Computed values

crystal, symmetry, system, theory, result
Co2NiCu5, "Pmm2, #25", "neutral antisite Cu on the Co sublattice (Cu_Co) (site 2 of 2), supercell of 32 atoms", r²SCAN+rVV10, N(E) within ~0.4 eV of EF 0.615 states/eV per atom; degree of spin polarisation around EF -33.10 %; total spin magnetic moment of the cell 12.65 μ_B; largest local spin magnetic moment μ_spin 1.904 μ_B
omega-phase titanium, -, "substitutional Zr (Zr_Ti) (14-fold site), 1 out of 36", PBEsol, N(E) within ~0.4 eV of EF 1.166 states/eV per atom